Compound	Space group	Case	Method	Remark	Result
Bi1 Cl1 Te1	P63mc	neutral Bi self-interstitial (Bi_i), -1% biaxial epitaxial strain on (0001) (ordered-phase indexing), 24-atom simulation cell	PBE+D3(BJ)	-	total spin magnetic moment of the cell 0.997 μ_B; max. atomic spin moment ms 0.258 μ_B
GaBN2	P3m1	Sn substituting for Ga (site 1 of 3), 1 in 12	DFT-PBEsol	-	total spin magnetic moment of the cell 0.934 μ_B; max. atomic spin moment ms 0.179 μ_B
GeSi5N8	Pm	Ga substituting for Si (site 4 of 5), 20% Ga	r2SCAN+rVV10	-	total spin magnetic moment of the cell 1 μ_B; max. atomic spin moment ms 0.408 μ_B
C4 Si1	R-3m	neutral vacancy on the C sublattice (V_C) (site 4 of 4), 70-atom simulation cell	PBE+D3(BJ)	doubtful: the moment doesn't fit the electron count, so bands are partly filled on this k-mesh	total spin magnetic moment of the cell 2.444 μ_B; max. atomic spin moment ms 0.552 μ_B
O8 Sc1 Si2 Ta1	I-4m2	Al replacing Si (Al_Si) (site 1 of 2), x_Al = 25%	DFT-PBEsol	-	total spin magnetic moment of the cell 0.956 μ_B; max. atomic spin moment ms 0.129 μ_B
ordered Sn0.5GeSi1.5N4	Pm	neutral vacancy on the Ge sublattice (V_Ge) (site 2 of 2), 28-atom simulation cell	DFT-PBEsol	doubtful: the moment doesn't fit the electron count, so bands are partly filled on this k-mesh	total spin magnetic moment of the cell 2.559 μ_B; max. atomic spin moment ms 0.572 μ_B
WO3	Pm-3m	neutral H interstitial, 32-atom cell	DFT-PBE	-	total spin magnetic moment of the cell 0.990 μ_B; max. atomic spin moment ms 0.769 μ_B
BC2N	P2221	neutral N interstitial, under -0.8% of biaxial strain in the (010) plane, 64-atom cell	DFT-PBE	-	total spin magnetic moment of the cell 1 μ_B; max. atomic spin moment ms 0.434 μ_B
Al1 B3 N2 P2	Cm	neutral vacancy on the B sublattice (V_B) (site 1 of 3), 32-atom simulation cell	DFT (LDA)	-	total spin magnetic moment of the cell 1 μ_B; max. atomic spin moment ms 0.234 μ_B
ordered LiCl0.5Br0.5	P3m1	neutral vacancy on the Cl sublattice (V_Cl), 36-atom simulation cell	DFT-PBEsol	-	total spin magnetic moment of the cell 1 μ_B; max. atomic spin moment ms 0.041 μ_B
Mg3SeTe2	I-4m2	neutral Mg vacancy (next to 4 Te), 30-atom cell	DFT-PBEsol	-	total spin magnetic moment of the cell 2 μ_B; max. atomic spin moment ms 0.208 μ_B
ordered W0.5Mo0.5O3	Pm	neutral vacancy on the O sublattice (V_O) (site 6 of 6), 32-atom simulation cell	DFT-PBE	-	total spin magnetic moment of the cell 0.000 μ_B; max. atomic spin moment ms 0.000 μ_B
Ba2 O6 Sn1 Zr1	Fm-3m	N replacing O (N_O), 1 of 24 replaced	DFT-PBE	-	total spin magnetic moment of the cell 1 μ_B; max. atomic spin moment ms 0.557 μ_B
Mo1 Se2	-	vanadium replacing Mo in a sheet, x_V = 14.3%	DFT (LDA)	doubtful: the moment doesn't fit the electron count, so bands are partly filled on this k-mesh	total spin magnetic moment of the cell 0.555 μ_B; max. atomic spin moment ms 0.224 μ_B
Ge1 Hf1 O4	Cmmm	Bi replacing Ge (Bi_Ge), 1 of 4 replaced	DFT-HSE06	doubtful	total spin magnetic moment of the cell 0.000 μ_B; max. atomic spin moment ms 0.000 μ_B
Li2TaNbO6	R3	Hf substituting for Ta, 1 in 4	DFT (LDA)	-	total spin magnetic moment of the cell 0.999 μ_B; max. atomic spin moment ms 0.116 μ_B
γ-Ge3N4	Fd-3m	neutral Ge vacancy (6-fold site), 28-atom cell	DFT-PBE	doubtful: the moment doesn't fit the electron count, so bands are partly filled on this k-mesh	total spin magnetic moment of the cell 0.917 μ_B; max. atomic spin moment ms 0.099 μ_B
ordered Ga0.25Al0.75Sb	R3m	Hg replacing Ga (Hg_Ga), 1 of 4 replaced	DFT (LDA)	doubtful	total spin magnetic moment of the cell 0.455 μ_B; max. atomic spin moment ms 0.097 μ_B
ordered Ge0.25Si0.75O2	Cmmm	Sb replacing Si (Sb_Si) (site 1 of 2), 1 of 6 replaced	LAK	doubtful: the moment doesn't fit the electron count, so bands are partly filled on this k-mesh	total spin magnetic moment of the cell 0.500 μ_B; max. atomic spin moment ms 0.167 μ_B
AgTcO4	I41/a	neutral Ag vacancy, 24-atom cell	DFT-PBEsol	-	total spin magnetic moment of the cell 0.996 μ_B; max. atomic spin moment ms 0.193 μ_B
MgZnW2O8	P2	P substituting for O (site 4 of 4), 1 in 16	DFT-PBE	-	total spin magnetic moment of the cell 1 μ_B
In2Ga2SSe3	P3m1	Ge substituting for Ga (next to 1 In and 3 Se), under +1% of biaxial strain in the (0001) plane (on the ordered crystal's own axes), 1 in 8	DFT (LDA)	doubtful: the moment doesn't fit the electron count, so bands are partly filled on this k-mesh	total spin magnetic moment of the cell 0.555 μ_B; max. atomic spin moment ms 0.107 μ_B
ScInAl2N4	Pm	Ge substituting for N (next to 3 Al and 1 In), 1 in 16	AM05	-	total spin magnetic moment of the cell 0.999 μ_B; max. atomic spin moment ms 0.257 μ_B
Janus SnSSe	P3m1	As substituting for Se, 16.7% As	DFT (LDA)	doubtful	total spin magnetic moment of the cell 0.010 μ_B; max. atomic spin moment ms 0.003 μ_B